Computed values

Within r²SCAN, Cs3RbCu2P2 (Pm) is found to have a lowest ω_opt(Γ) (< 0 if imaginary) of 35.05 cm⁻¹. Within MACE-MPA-0 (machine-learned potential), AlNbTi (P6_3/mmc, hexagonal) ([11-20]–[1-100] shear strain: +1.2%) (remark: without LO-TO splitting) is found to have a top zone-centre optical mode of 350 cm⁻¹. Within r²SCAN, Ba2CuAu (P63/mmc) (-0.75% uniaxial strain along [1-100]) (remark: doubtful: two programs disagree under PBEsol) is found to have a cell parameter along the c axis of 16.61 Å. Within r²SCAN, AgCuTi2 (P4mm, tetragonal) is found to have a DOS within ~0.2 eV of E_F of 0.562 states/eV per atom, a Fermi velocity averaged over the Fermi surface of 3.779 10⁵ m/s, a polarization-averaged intraband plasma energy of 3.930 eV, a ħω_p,ab of 4.243 eV, an intraband plasma frequency ω_p (E ∥ c) of 3.211 eV and a bulk resistivity × MFP, directional mean of 12.99 10⁻¹⁶ Ω m². ZnTiF6 (Fm-3m) (+3% biaxial strain in the (001) plane) was studied in r²SCAN (remark: without LO-TO splitting), where its top zone-centre optical mode equals 651 cm⁻¹. Within PET-OMAD-S (machine-learned potential), NbMo2C2 (R-3m) (remark: without LO-TO splitting) is found to have a top zone-centre optical mode of 638 cm⁻¹. Within PBE0, AlB2N3 (Cm, monoclinic) is found to have a calculated energy gap of 4.76 eV. Within DSH, Sb2Se3 (P-1, triclinic) is found to have a calculated direct gap E_g,dir of 1.924 eV. As measured, Sb2Se3 (phase not stated) has a smallest direct gap of 1.17 eV (polycrystal, stoichiometric). Ba2Zn2BiSbF2 (P4mm) was studied in r²SCAN, where its lowest ω_opt(Γ) (< 0 if imaginary) equals 27.78 cm⁻¹. Within PET-OMAD-S (machine-learned potential), Mg2Y3Sc (P4/mmm) (-1.5% uniaxial strain along [100]) (remark: without LO-TO splitting) is found to have a top zone-centre optical mode of 219 cm⁻¹. Within GGA-PBEsol, AlC4HfNb2 (Pmmm, orthorhombic) is found to have a room-temperature resistivity of 25.9 uOhm cm. InPtTi2 (P4/mmm, tetragonal) was studied in SevenNet-l3i5 (machine-learned potential), where its c44 equals 54.75 GPa, its Poisson's ratio (Voigt–Reuss–Hill average) equals 0.400, its speed of sound (longitudinal, polycrystalline) equals 4.264 km/s, its transverse acoustic velocity v_T in polycrystalline form equals 1.742 km/s and its θ_D from the mean sound velocity equals 226.2 K.